Compound; Space group; Method; Remark; Lowest Γ-point phonon frequency excluding acoustic modes (imaginary reported as negative) [cm^-1]
ZrPd3Ge2Si2; Pm; DFT (PBEsol); -; 59.39
hexagonal Hf3V3GeSi2; P-62m, No. 189; PET-OMat-S (machine-learned potential); -; 102.3
ScCa2TaO6; P4/mmm; MACE-MPA-0 (machine-learned potential); -; -133.8
trigonal NiCu2In3; P3m1, No. 156; SevenNet-l3i5 (machine-learned potential); -; 27.48
Pb2Ti2O5; P4/mmm; HSE06 hybrid DFT; -; -209.9
monoclinic Cd2Hg2S3Se; Pm, No. 6; Stillinger-Weber (force field); -; 59.16
triclinic C4H6O2S2; P-1, No. 2; rVV10; -; 54.08
monoclinic Mn16SnGe; C2/m, No. 12; PET-OMat-S (machine-learned potential); -; 82.15
K4Au2PBi; Amm2; PET-OMAD-S (machine-learned potential); -; 31.55
orthorhombic Ag3BrI2; Imm2, No. 44; DFT (PBEsol); -; 22.20
cubic ZnFe3S4; P-43m, No. 215; MACE-MPA-0 (machine-learned potential); not the ground state; 82.51
HgGa2SSe3; P1; PET-OMat-S+D3(BJ) (machine-learned potential); -; 47.19